When L21 Cu₂NiSn is calculated with DFT-PBEsol, the D(E) averaged from about 0.2 eV below to about 0.2 eV above EF is 0.422 states/eV per atom and the average Fermi velocity is 7.590 10⁵ m/s.